Computed values

With MS2, we obtain for NbIn (P21/m, #11) a computed band gap of 0.00 eV.
Calculations on Cu2CdSiS2Se2 (Fmm2, #42) with SevenNet-l3i5 (machine-learned potential) yield a formation energy of -0.45 eV per atom.
With hybrid DFT (HSE06), we obtain for Ba2MgCdAu4Zn4 (C2/m, #12) (lattice parameters set to Ba2MgInAu4Zn4 values) a computed band gap of 0.00 eV.
Calculations on Hf4AgCu (P4/mmm) with DFT (PBEsol) yield a density of states within about 0.2 eV of the Fermi level of 0.515 states/eV per atom, a shear modulus (Hill average) of 57.86 GPa, a Young's modulus (Hill average) of 150.8 GPa, an elastic constant C11 of 207.9 GPa, an elastic constant C12 of 71.87 GPa and an elastic constant C13 of 105.2 GPa.
With hybrid DFT (HSE06), we obtain for Mg2Cd5STe6 (R3m, #160) a computed band gap of 1.28 eV.
Calculations on Na2LiInBr4Cl2 (P1, #1) with DFT (PBEsol) yield a volume of 27.9 Å³ per atom.
With PET-OMAD-S (machine-learned potential), we obtain for Ca2Pt3Ag (R-3m) a shear modulus (Hill average) of 52.84 GPa, a Young's modulus (Hill average) of 138.6 GPa, an elastic constant C11 of 215.2 GPa, an elastic constant C12 of 87.33 GPa, an elastic constant C13 of 75.99 GPa and an elastic constant C33 of 197.3 GPa.
Calculations on Sc6In3PN2 (C2/m) with SOGGA11 yield a volume of 19.5 Å³ per atom.
With r2SCAN+D3(BJ), we obtain for AlBiO3 (C2/m) a highest zone-centre vibration of the computed cell of 666.4 cm⁻¹.
With DFT (PBEsol), we obtain for W3Rh (Immm, #71) a lowest optical phonon at the zone centre (negative if imaginary) of 101.0 cm⁻¹.
With DFT (PBEsol), we obtain for Mg3NiSc4 (Im-3m, #229) a density of states within about 0.4 eV of the Fermi level of 0.919 states/eV per atom, a shear modulus (Hill average) of 34.27 GPa, a Young's modulus (Hill average) of 86.87 GPa, a highest zone-centre vibration of the computed cell of 308.0 cm⁻¹, a Poisson's ratio (Hill average) of 0.268 and a longitudinal speed of sound in a polycrystal of 5.827 km/s.
Calculations on Nb2TaMo4 (R3m, #160) with MS2 yield a density of states within about 0.2 eV of the Fermi level of 0.515 states/eV per atom.